First-principles data

At the rVV10 level, C$_{6}$H$_{6}$In$_{2}$F$_{2}$O$_{4}$ [P$\bar{1}$, triclinic] (external pressure of 1 GPa) shows a calculated band gap of 3.21 eV.
At the OFR2 level, CaLa$_{2}$Ag$_{6}$ [P6/mmm, hexagonal] shows a density of states within about 0.2 eV of the Fermi level of 0.754 states/eV per atom.
According to optB88-vdW, Pb$_{2}$AlNbO$_{6}$ [Fm$\bar{3}$m, cubic] (+2.4% axial strain along [110] at fixed cross-section) has a calculated band gap of 2.55 eV.
At the HSE06 level, Ag$_{9}$Al$_{5}$Ga [R3, rhombohedral] shows a calculated band gap of 0.00 eV.
According to LDA, C$_{2}$H$_{7}$N$_{3}$O$_{2}$ [P$\bar{1}$, triclinic] has a mean electron effective mass of 3.68 electron masses.
At the r²SCAN level, Sb$_{2}$Se [C2/m, monoclinic] (remark: doubtful: it includes the strain energy of another functional's geometry) shows a formation energy of 0.00 eV per atom.
At the r2SCAN50 level, Ga$_{3}$VO$_{7}$ [R3m, rhombohedral] shows a calculated band gap of 8.65 eV.
At the PBEsol level, NiVO4 [C2/m] (+3% uniaxial strain along [010]) (remark: doubtful) shows an energy relative to the unstrained cell of 5.811 meV/atom and a uniaxial stress, positive in tension of 5.390 GPa.
According to r2SCAN+rVV10, C8H6BrN3O2 [P-1] (-2.4% biaxial strain in the (001) plane) (remark: doubtful) has a mean electron effective mass of 3.59 electron masses.
According to PET-OMat-S (machine-learned potential), AgCu$_{4}$NiIn$_{2}$ [Pm, monoclinic] has a shear modulus (Hill average) of 29.04 GPa, a Young's modulus (Hill average) of 80.04 GPa, a Poisson's ratio (Hill average) of 0.378, a longitudinal speed of sound in a polycrystal of 4.034 km/s, a transverse speed of sound in a polycrystal of 1.784 km/s and an elastic Debye temperature of 244.2 K.
According to PET-OMat-S+D3(BJ) (machine-learned potential), Al3 Ga1 In1 N7 Y2 [Cm] has a volume of 13.2 Å³ per atom.
According to PET-OMat-S (machine-learned potential), MnSn2 [P4/mmm] (remark: not the ground state) has a bulk modulus of 30 GPa.
At the vdW-DF-C09 level, Ga4BAs4Sb [R3m] shows a calculated band gap of 0.00 eV.
According to SevenNet-l3i5+D3(BJ) (machine-learned potential), Cs$_{2}$KSnOF$_{5}$ [I4mm, tetragonal] has a formation energy of -2.65 eV per atom.
According to PBEsol, MnInSi [Pnma, orthorhombic] (remark: doubtful: the gap is so narrow that the bands may be inverted) has a hole mass (harmonic mean over directions) of 2.852 m_e.
At the PET-MAD-S 1.6+D3(BJ) (machine-learned potential) level, Hg$_{3}$Zn$_{3}$Se$_{4}$Te$_{2}$ [Cm, monoclinic] (+1.6% (100) biaxial strain, out-of-plane dimension fixed) shows an energy relative to the unstrained cell of 4.637 meV/atom and a mean in-plane stress, positive in tension of 1.650 GPa.
At the r²SCAN level, Sn$_{2}$FeTe$_{2}$F$_{2}$ [P$\bar{4}$m2, tetragonal] shows a formation energy of -0.95 eV per atom.
According to HSE06, Re3Pd5 [Cmmm] has a calculated band gap of 0.00 eV.
According to HSE06, Nb$_{2}$Pt$_{2}$Se$_{5}$Te$_{3}$ [P3m1, trigonal] (remark: doubtful: it includes the strain energy of another functional's geometry) has a formation energy of -0.53 eV per atom.
According to HSE06+D3, Se$_{2}$S [P1, triclinic] has a lattice constant a of 5.844 Å, a lattice constant b of 5.883 Å, a lattice constant c of 5.909 Å, a density of 3.221 g/cm³, a mean distance to the nearest neighbour of 2.207 Å and a shortest distance from S to its first shell of neighbours of 2.181 Å.
According to r2SCAN+SOC, ordered Zr$_{0.5}$Ti$_{0.5}$C [P$\bar{3}$m1, trigonal] has a formation energy of -0.99 eV per atom.
According to MACE-MPA-0 (machine-learned potential), MoGaO$_{4}$ [Cmmm, orthorhombic] (remark: doubtful: it relaxed to a cell whose proportions differ from the given one's by over 8%) has a shear modulus (Hill average) of 83.53 GPa, a Young's modulus (Hill average) of 219.6 GPa, a Poisson's ratio (Hill average) of 0.315, a longitudinal speed of sound in a polycrystal of 7.354 km/s, a transverse speed of sound in a polycrystal of 3.825 km/s and an elastic Debye temperature of 570.7 K.
At the r²SCAN level, Ac$_{2}$NOCl [P3m1, trigonal] shows a formation energy of -2.66 eV per atom.
At the PBEsol level, PtAg$_{3}$ [Pm$\bar{3}$m, cubic] (under +2.4% shear between [001] and [110]) shows a density of states within about 0.2 eV of the Fermi level of 0.291 states/eV per atom, a mean Fermi velocity of 8.355 10⁵ m/s, an energy relative to the unstrained cell of 1.697 meV/atom and a shear stress of 1.514 GPa.
According to r²SCAN, B2 neptunium monoselenide has a formation energy of -1.50 eV per atom.
At the PBEsol level, RbYIn$_{2}$Br$_{6}$ [R3, rhombohedral] (in the RbYIn$_{2}$Cl$_{6}$ lattice) shows a calculated smallest direct gap of 2.586 eV.
According to r²SCAN, Co2Se3 [P21/m] (-0.5% uniaxial strain along [001]) has a volume of 17.2 Å³ per atom.
At the OFR2 level, C$_{8}$H$_{8}$N$_{2}$O$_{2}$ [C2/c, monoclinic] (external pressure of 4.5 GPa) shows a mean electron effective mass of 1.50 electron masses.
At the SevenNet-l3i5+D3(BJ) (machine-learned potential) level, CuNiSbS3 [P212121] (-0.5% biaxial strain in the (001) plane) (remark: doubtful: it relaxed to a cell whose proportions differ from the given one's by over 8%) shows a volume of 17.6 Å³ per atom.
At the PET-MAD-S 1.6 (machine-learned potential) level, Ti3ZnIn2 [P4/mmm] shows a shear modulus (Hill average) of 47.50 GPa, a Young's modulus (Hill average) of 122.3 GPa, an elastic constant C11 of 153.1 GPa, an elastic constant C12 of 53.75 GPa, an elastic constant C13 of 78.08 GPa and an elastic constant C33 of 135.8 GPa.
At the r²SCAN level, Sn$_{2}$Ta$_{2}$O$_{7}$ [C2/m, monoclinic] shows a shortest distance from Ta to its first shell of neighbours of 1.887 Å and a longest distance from Ta to its first shell of neighbours of 1.944 Å.
At the PBEsol level, MgCdZnSnS4 [I-4] shows a hole mass (harmonic mean over directions) of 0.694 m_e.